Calculated properties

transition-state theory on ωB97M-V//r2SCAN+rVV10 run on methylated a-SiO2 representing SiOCH, with surface densities of 2.8 nm⁻² for Si-CH3 and 1.4 nm⁻² for OH, reaction O-H* + SiH2(NEt2)2 → O-SiH(NEt2)2* + H2 (SiH2(NEt2)2 = bis(diethylamino)silane), 1.45 nm² slab cell, gas phase at 10 Pa (remark: r2SCAN+rVV10 missed its lab check on sticking probabilities; one patch of a glass that a learned potential made; the slab may have a lower form; with estimated vibrations) finished: log10 of the rate constant of the reaction from the adsorbed state in s⁻¹ (250 °C) = -3.1
ωB97M-V//r2SCAN+rVV10 run on otherwise H-covered Si(001)-2×1, with its top two layers of Ge, reaction Cl* + H* → HCl(g) (recombinative desorption; both atoms leave one Ge atom) with both atoms from the first of two neighbouring top atoms that aren't dimerised (GeH-Cl and GeH-H), 2.36 nm² supercell (remark: r2SCAN+rVV10 missed its lab check on barriers) finished: activation barrier = 2.15 eV, reverse barrier (from the adsorbed products) = 0.79 eV
PBE0-D3(BJ) run on gaseous GaMe3(py), py: pyridine finished: dipole moment = 5.89 D, HOMO energy = -6.53 eV, theoretical HOMO-LUMO gap = 4.72 eV, zero-point energy = 520.2 kJ/mol, standard entropy at 298 K = 482 J/(mol K), harmonic wavenumber of the strongest infrared band = 3111 cm-1
B2GP-PLYP-D3(BJ)//ωB97X-D3(BJ) run on gas-phase dissociative electron attachment e⁻ + SeH(OEt) → Se(OEt) + H⁻ (remark: not checked against measurements) finished: thermochemical threshold energy at 0 K = 2.35 eV
optB88-vdW//rev-vdW-DF2 run on dissociation step *CCHCC → *CHC + *C2 on the (10-15) facet of Ru (remark: not checked against measurements) finished: reaction energy (each species adsorbed separately) = -0.95 eV
HSE06-D3(BJ)//r2SCAN+rVV10 run on clean Si0.75Ge0.25(001)-2×1, strained to the lattice of Si (−1.0%), reaction SiH3CH3(g) → SiH2CH3* + H* (dissociative adsorption) at the two atoms of one dimer (bare Ge and bare Ge), 2.36 nm² cell (remark: r2SCAN+rVV10 missed its lab check on barriers; one random arrangement of the alloy) finished: activation barrier (from the adsorbed state) = 0.72 eV, transition-state energy (relative to the separated reactants) = 0.05 eV, reverse barrier = 1.82 eV, overall barrier (largest rise from any state to a later one) = 0.72 eV
r2SCAN+rVV10 run on amorphous Al2O3 with 7.2 OH per nm², reaction Si(nPr)Cl3 → SiC3H7Cl2* + Cl* (Si(nPr)Cl3 = trichloro(propyl)silane), 1.11 nm² cell (remark: not checked against measurements; one patch of a glass that a learned potential made; other bonds change too; the slab has a lower form) finished: reaction energy (from the separated reactants to the adsorbed products, with the surface annealed) = -1.58 eV
r2SCAN+rVV10 run on SiMeCl3 adsorbed on bare anatase TiO2(101), coverage 0.86 per nm², reacted: split into SiCH3Cl2 (on O and Ti) and Cl (on Ti), 1 Si-Cl bond opened (remark: not checked against measurements; other products may be lower) finished: reactive adsorption energy from the gas (negative if exothermic) = -1.77 eV
DFT (r2SCAN) run on Si dangling bond (backed by three N) with added H near the interface of SiO2 on Si3N4, 2.0 Å into the a-Si3N4 from interface 1 (remark: one site in one model; a lower structure may be missing; not checked against measurements) finished: binding energy (positive if bound) relative to a free H atom (charge 0 before and after) = 4.11 eV, binding energy (positive if bound) relative to a free H atom (Fermi level at the VBM of amorphous Si3N4) = 3.70 eV, binding energy (positive if bound) relative to a free H atom (Fermi level at mid-gap of amorphous Si3N4) = 4.11 eV, binding energy (positive if bound) relative to a free H atom (Fermi level at the CBM of amorphous Si3N4) = 2.77 eV
hybrid DFT (HSE06) run on Al0.83Sc0.17N (wurtzite), Lu content 12.5% of cation sites, fully relaxed, single Al34Sc8Lu6N48 SQS (remark: the same calculation in r2SCAN+rVV10 missed its lab check) finished: electromechanical coupling kt² = 17.8 %
ωB97M-V//r2SCAN+rVV10 run on AlAs(110) clean surface, reaction PH3(g) → PH2* + H* (dissociative adsorption; PH2 goes to the Al atom and H to the As atom) at two bonded surface atoms (bare Al and bare As), 1.36 nm² supercell (remark: not checked against measurements) finished: adsorption energy before reaction (negative if bound) = -0.97 eV, reaction energy (from the separated reactants to the product) = -0.64 eV
r2SCAN-D4//PBE0-D3(BJ) run on gas-phase reaction VO(OtBu)3 → VO(OtBu)2 + OtBu (remark: not checked against measurements) finished: bond dissociation enthalpy at 298 K = 384.0 kJ/mol
rev-vdW-DF2 run on the reaction CH2N* → HCN* + H* on Si/Ti-terminated C54-TiSi2(131) (axes a < b < c) (remark: this method missed its lab check) finished: activation barrier from the adsorbed reactant = 1.16 eV
HSE06-D3(BJ)//r2SCAN+rVV10 run on otherwise clean AlN(11-20), reaction OH* → O* + H* (decomposition of an adsorbed fragment; the group's H moves to a surface N atom that is three or more bonds from its site, and its O atom bonds to a surface Al atom that is two bonds from its site) at two bonded surface atoms (Al-OH and N-H), cell area 1.07 nm² (remark: r2SCAN+rVV10 missed its lab check on barriers) finished: activation barrier = 1.40 eV, reverse barrier = 0.15 eV
ωB97X-D3(BJ) run on gaseous Ti(SiCl2F)F3 finished: dipole moment = 1.15 D
PBEsol on HSE06 geometries run on SiO2/4H-SiC (polar faces, model 3), model's 78 Si atoms bonded to four C in the 4H-SiC in a stack (remark: atoms' shifts narrowly missed their lab check; one small model of the interface; the frozen core made Si's shifts 12% too large in test molecules) finished: mean initial-state Si 2p binding-energy shift (relative to the mean line inside the 4H-SiC) = -0.02 eV, lowest initial-state Si 2p binding-energy shift (relative to the mean line inside the 4H-SiC) = -0.40 eV, highest initial-state Si 2p binding-energy shift (relative to the mean line inside the 4H-SiC) = 0.20 eV
r2SCAN+rVV10//rev-vdW-DF2 run on O(ads) on Rh(111) predosed with Cl to 4.0 atoms per nm², supercell area of 1.01 nm² (remark: the same calculation in rev-vdW-DF2 missed its lab check on clean surfaces; the slab's lower magnetic state isn't used) finished: formation energy (against H2O(g) and H2(g)) = 0.56 eV, change in adsorption energy from the clean surface (positive if weaker) = 0.39 eV
HSE06 ΔSCF on r2SCAN geometries run on low-density a-InGaZnO4 (ρ = 4.75 g/cm³), Ga atom (neighbours O at 1.85, 1.90, 2.03 and 2.18 Å; H at 1.55 Å; nearest metal In at 2.87 Å; 1.55 Å from the defect) at interstitial H (charge -1; as H on metal; nearest metals Ga at 1.6 Å, In at 2.6 Å, Zn at 2.7 Å, In at 3.4 Å and Ga at 3.6 Å) (remark: not checked against measurements; a learned potential made the glass; usually not the lowest form at this charge; without the cell's charged background, about 0.2 eV higher per unit of positive charge) finished: core-level Ga 2p binding-energy shift (relative to its element's mean in the defect-free film) = -0.06 eV
DFT (r2SCAN) run on amorphous Ga2O3, O atom (bonded to 3 Ga; 3.01 Å from the defect) at an O vacancy holding one H (charge -1; as H on metal; the missing O was bonded to 3 Ga; nearest metals Ga at 1.3 Å, Ga at 1.8 Å, Ga at 2.5 Å, Ga at 3.0 Å and Ga at 3.1 Å) (remark: not checked against measurements; a learned potential made the glass; metals trap two of the electrons, and in HSE06 such forms are almost never as stable as charge +1; without the cell's charged background, about 0.2 eV higher per unit of positive charge; with the core hole its sign may differ) finished: initial-state O 1s binding-energy shift (relative to its element's mean in the defect-free film) = 0.59 eV, initial-state O 1s binding-energy shift (relative to the same atom without the defect) = 0.16 eV
DFT (r2SCAN) run on Ti2AlN (space group P63/mmc), Si migration by the interstitial mechanism finished: magnetic moment of Si (at the transition state) = 0.0 μB, relaxation volume (at the transition state) = 8.7 Å³, shortest Si-Al distance (at the transition state) = 2.29 Å, shortest Si-Ti distance (at the transition state) = 2.54 Å
r2SCAN+rVV10 run on Cu(111) with adsorbed ZrBr4 and no other surface species or termination layer, non-dissociative adsorption, θ = 1.14 nm⁻² finished: net Bader charge on the adsorbate = -0.32 e, work function change on adsorption = -0.18 eV
rev-vdW-DF2//r2SCAN+rVV10 run on NiCl2(10-14), reaction Ni(NH3)2* + 2 Cl* → Ni vacancy + NiCl2(NH3)2(g) at a top Ni atom (originally bonded to 5 Cl), 1.44 nm² supercell (remark: not checked against measurements; another spin state is close in energy) finished: desorption energy of the etch product = 1.95 eV
rev-vdW-DF2 on r2SCAN+rVV10 geometries run on hydrogenated a-SiCN containing 39 atom % H (Si36N22C28H54 supercell), reaction Si-C + HF → Si-F + H-C of one molecule with one Si-C bond, local environment of one typical 1.85 Å bond: 1 H, 1 N and 2 C around the attacked Si, 1 H and 3 Si around the departing C, with angles of 106°, 110° and 116° to the bond at the latter (remark: barely checked against measurements; the glass is a bond-switching model; probably about 0.2 eV too low, to judge by coupled cluster on molecules) finished: transition-state energy (relative to the free gas and the empty glass) = 1.74 eV, activation barrier (from the molecule's lowest state beside the bond) = 2.40 eV
HSE06 on r2SCAN+rVV10 geometries run on polar orthorhombic (Pca21) HfO2, (111) film, +1% biaxial strain, homogeneous switching via Pbcm with O crossing the cation planes (remark: not checked against measurements) finished: switching barrier = 207.7 meV per formula unit
r2SCAN+rVV10 run on rutile TiO2 with 4 Al for Ti and 4 Sb for Ti in 8 formula units, lowest arrangement found, stress-free, space group P-421m, the ideal rutile cell's axes a ≤ b (remark: this method missed its lab check; undoped rutile TiO2 comes out much too soft) finished: soft-mode frequency along a = 252 cm-1, soft-mode frequency along b = 252 cm-1, soft-mode frequency along c = 520 cm-1, soft-mode share of the ionic permittivity along a = 0.11, soft-mode share of the ionic permittivity along b = 0.11, soft-mode share of the ionic permittivity along c = 0.90
optB88-vdW//rev-vdW-DF2 run on dissociation of adsorbed SiClI3 into SiI3* and Cl* on Si-terminated t-WSi2(112) (tetragonal) (remark: not checked against measurements; an adsorbate has partly split) finished: reaction energy (each species adsorbed separately) = -1.23 eV
RPBE//r2SCAN+rVV10 run on clean Si(001)-2×1 with −3.0% in-plane biaxial strain, reaction GeH4(g) → GeH3* + H* (dissociative adsorption) at the two atoms of one dimer (bare Si and bare Si), 2.22 nm² supercell (remark: r2SCAN+rVV10 missed its lab check on barriers) finished: activation barrier (from the adsorbed state) = 0.42 eV, transition-state energy (relative to the separated reactants) = 0.39 eV, reverse barrier = 2.10 eV
DFT (r2SCAN) run on niobium carbide (space group Fm-3m), point defect Cu(C) (remark: not checked against measurements) finished: solution energy (against bulk Cu and diamond) = 2.60 eV
hybrid DFT (HSE06) run on monoclinic zirconia (space group P21/c), point defect Ge(Zr), charge +1, spin 1/2, about C1 symmetry, nucleus: O with 4 Zr at 2.15 to 2.29 Å, 2.53 Å from the atom with the most spin finished: principal ¹⁷O hyperfine value (smallest in size) = -1.44 MHz, principal ¹⁷O hyperfine value (middle in size) = -1.53 MHz, principal ¹⁷O hyperfine value (largest in size) = -13.8 MHz, core-polarization part of the isotropic ¹⁷O hyperfine coupling = 3.15 MHz
HSE06 ΔSCF on r2SCAN+rVV10 geometries run on amorphous Si3N4 with areal densities of 4.3 × 10¹⁴ NH2/cm² and 4.3 × 10¹⁴ NH/cm², surface N atom (bonded to 3 Si; 3.7 Å below the adsorbate-free surface's top heavy atom) beside intact adsorbed Ti(NMe2)4, at a coverage of 0.86/nm² (remark: its lab check passed, but had no case like this; one small patch, and a learned potential made the glass; the surface is metastable, as it has a lower form; partly dissociated, with a bond stretched by over 18%; a bond of the surface opens) finished: core-level N 1s binding energy (from the vacuum level of the adsorbate-free surface, calibrated to one measured line) = 401.28 eV, core-level N 1s binding-energy shift (relative to the substrate's own line) = 0.21 eV
HSE06 on r2SCAN geometries run on a-InGaZnO (In:Ga:Zn = 2:1:2), H atom (neighbours Zn at 1.83 Å (which has 4 O), In at 1.88 Å (5 O); nearest O at 2.54 and 2.62 Å) at interstitial H (charge -1; as H on metal; nearest metals Zn at 1.8 Å, In at 1.9 Å, Zn at 2.4 Å, In at 3.3 Å and Zn at 3.4 Å) (remark: such values missed their lab check, which had only other elements; a learned potential made the glass; usually not the lowest form at this charge) finished: quadrupole coupling C_Q of ²H = 0.050 MHz, field-gradient asymmetry η = 0.14
r2SCAN+rVV10 run on wz-Al0.75Sc0.25N:Mg,Zr with 8.33% Mg and 8.33% Zr as percentages of all cation sites, fully relaxed, single Al28Sc12Zr4Mg4N48 SQS finished: density = 3.566 g/cm³, effective polar phonon frequency (perpendicular to c) = 599 cm-1, effective polar phonon frequency (along c) = 465 cm-1